Calculations on the removal of one surface atom as SiF(g) on Si0.5Ge0.5(100)-(2×1), one H per dimer atom, with 0.8 H per nm² then replaced by F (lateral cell area of 1.23 nm²) with HSE06//r2SCAN+rVV10 (remark: not checked against measurements; an upper bound; one random arrangement of the alloy) yield a removal energy at the easiest site found, with any ligands taken from the surface of 6.01 eV.